Computed values

We ran LAK on r²SCAN geometries on an O atom (bonded to 1 In and 3 Zn; 2.42 Å from the defect) at an O vacancy (charge 0; the missing O was bonded to 2 In and 1 Zn; nearest metals In at 1.8 Å, In at 1.8 Å, Zn at 2.9 Å, Zn at 3.4 Å and Ga at 3.6 Å) in InGaZnO4 in the amorphous phase (remark: such values missed their lab check; a learned potential made the glass; the sign means little, as η is near 1) and found that its quadrupole coupling C_Q of ¹⁷O is -2.46 MHz.
We ran r²SCAN on cubic rocksalt (B1) AlN with 16.7% indium substitution on the cation sublattice (no applied stress, one SQS realization with cell contents Al40In8N48) (remark: not checked against measurements) and found that its lattice constant a is 4.168 Å.
We ran r²SCAN+rVV10 on a single Mo adatom on Mo(110) with a 3:1 Mo:Bi mixed surface layer (remark: the added element's arrangement is assumed) and found that its distance to the nearest Mo atom (at the easiest hop's saddle) is 2.25 Å, its height above the clean surface's outermost atom (at the easiest hop's saddle) is 0.68 Å, its Bader charge (at the easiest hop's saddle) is 0.04 e and its magnitude of its Hirshfeld spin moment (at the easiest hop's saddle) is 0.87 μB.
When N-doped SiGe (F-43m, 6.25% of Ge sites substituted, 1.5×10²¹ cm⁻³) (ordered alloy host, periodically repeated neutral impurities of 3m point symmetry, r2SCAN lattice of the dopant-free host, spin-orbit coupling not included) is calculated with TASK on r²SCAN geometries (remark: not checked against measurements; another form is close in energy, and other methods may prefer it), the theoretical gap between the doped cell's filled and empty bands (at the sampled k-points) is 0.442 eV.
We ran B2GP-PLYP-D3(BJ)//ωB97X-D3(BJ) on the gas-phase dissociative electron attachment e⁻ + SiI(NMe2) → SiI + NMe2⁻ (remark: not checked against measurements) and found that its thermochemical threshold energy at 0 K is 3.46 eV.
When the reaction Si2H5* → SiH* + SiH4(g) (elimination from an adsorbed fragment; the group's SiH3 leaves with one of its own H atoms) at the two atoms of one dimer (Ge-Si2H5 and Ge-H) on Si(001)-(2×1):H surface, apart from the reacting sites (2.36 nm² supercell) is calculated with transition-state theory on r²SCAN+rVV10 (remark: not checked against measurements; the products lie above the transition state), the log10 of the rate constant of crossing the barrier in s⁻¹ (from the start of the path, 400 °C) is -0.4, the log10 of the rate constant of crossing the barrier in s⁻¹ (from the start of the path, 600 °C) is 2.9, the log10 of the rate constant of crossing the barrier in s⁻¹ (from the start of the path, 800 °C) is 4.9 and the log10 of the rate constant of crossing the barrier in s⁻¹ (from the start of the path, 1000 °C) is 6.3.
We ran r²SCAN+rVV10 on an O atom (in C2H4O2; bonded to H and C) of reacted acetic acid (inserted into a surface Si-Si bond) on (2×1)-reconstructed Si(100) surface with each dimer atom capped by one H (adsorbed at a surface density of 0.85 × 10¹⁴ per cm²) (remark: other products may be lower) and found that its bond length O-H is 0.97 Å, its bond length O-C is 1.42 Å and its height above the adsorbate-free surface's top heavy atom is 1.8 Å.
When the reactant complex of the gas-phase insertion SiH(N(CH3)2)3 + SiH2 → CH3N(CH3)Si(N(CH3)2)(SiH3)N(CH3)CH3 (multiplicity = 1) is calculated with ωB97X-D3(BJ), the entropy at 298 K and 1 bar relative to the separated reactants is -179.8 J/(mol K), the N-Si distance (additional bond between the two reactants) is 2.01 Å, the N-Si Mayer bond order (additional bond between the two reactants) is 0.58 and the total Hirshfeld charge on the first reactant's atoms is 0.30 e.
When a freestanding (100) thin film (t = 0.77 nm) of Ir in Fm-3m, No. 225 (4-atomic-layer slab, ordered H adsorption on the top side at a coverage of 6.7 × 10¹⁴ atoms/cm², conduction along [011] at 300 K) is calculated with PBEsol on rescaled r²SCAN geometries (remark: not checked against measurements), the ballistic conductance per width (Fermi level shifted by -0.2 eV) is 17.8 G₀/nm, the ballistic conductance per width (Fermi level shifted by -0.1 eV) is 18.2 G₀/nm, the ballistic conductance per width (Fermi level shifted by +0.1 eV) is 15.3 G₀/nm and the ballistic conductance per width (Fermi level shifted by +0.2 eV) is 14.4 G₀/nm.
We ran HSE on a ruthenium interstitial defect in wurtzite BeO (remark: a lower state may be missing; this method missed its lab check on levels) and found that its emission width at 300 K (hole capture at charge +1) is 0.98 eV.
When Re migration by the vacancy mechanism in fluorite-type CoSi2 in Fm-3m (path: the lowest for long-range travel, on Co's site, paired with a vacancy of Co) is calculated with RPBE (remark: not checked against measurements), the lowest principal value of the saddle's elastic dipole less the ground state's orientation average (positive if it expands the crystal) is -0.4 eV, the middle principal value of the saddle's elastic dipole less the ground state's orientation average (positive if it expands the crystal) is 4.3 eV and the highest principal value of the saddle's elastic dipole less the ground state's orientation average (positive if it expands the crystal) is 10.3 eV.
When a chromium-on-silicon substitution in β-Si3N4 (spin state with total moment 2 μB for defect charge 0 and 3 μB for defect charge -1) is calculated with DD-r²SCAN, the transition level above valence band (0/-1) is 2.84 eV and the transition level below conduction band (0/-1) is 4.11 eV.